Formula	Symmetry	Functional	Shear modulus G [GPa]	Young modulus [GPa]	Poisson's coefficient ν	Density ρ [g/cm^3]	Bulk modulus B [GPa]	Elastic anisotropy (universal index)
CuZnF4	C2/c	r2SCAN	31.6	81.9	0.30	4.99	58.3	1.4